DFT results

Crystal  Case  Functional  Remark  Result
hydroxyl-covered anatase TiO2(001) with a terminal OH density of 4.7 × 10¹⁴ cm⁻²  I atom (bonded to Ti of the surface) of reacted SiH2I2 (split into H2ISi (on O) and I (on Ti)), at a coverage of 0.78/nm²  r²SCAN+rVV10  the real surface's full reconstruction is left out; other products may be lower  distance from adsorbate I to the bonded surface Ti atom 2.70 Å; z − z(top heavy atom of the adsorbate-free surface) 1.2 Å
aqueous cleavage of the Si-C bond of the corner unit SiH-CH2 of the Si4(CH2)6 cage, H-terminated at its other corners (cluster model of SiC), by OH⁻  3 extra explicit H2O, [etchant] = 1 M, direct route, no adduct  r²SCAN-D4/SMD//B3LYP-D4  this method missed its lab check  relative Gibbs energy of the pre-reactive complex (25 °C, separated reactants as zero) 32.5 kJ/mol; Gibbs energy of the first transition state relative to the separated reactants (Si-O forms and Si-C breaks, 25 °C) 134.4 kJ/mol; intermediate free energy referenced to the free reactants (bond broken, entering group bonded to the centre, 25 °C) 110.8 kJ/mol; relative free energy of the second transition structure (H transfer) at 25 °C, with the sum of the isolated reactants set to zero 110.4 kJ/mol; ΔGPC relative to isolated reactants (T = 25 °C) -68.3 kJ/mol